Crystal	Symmetry	Case	Theory	Remark	Result
Li1 O6 Tm1 V2	C2/c	-	r2SCAN meta-GGA	4f levels left out	calculated band gap on the k-point mesh, which may exceed the true gap (0 if below 0.1 eV) 0.94 eV
Cs1 I3 Pb1	I4/mcm	uniaxial strain ∥ [100]: +3.6%, transverse dimensions constant	GGA-PBEsol	-	directionally averaged hole effective mass (harmonic mean) 0.188 m₀; strain energy 3.712 meV/atom; tension-positive uniaxial stress 0.703 GPa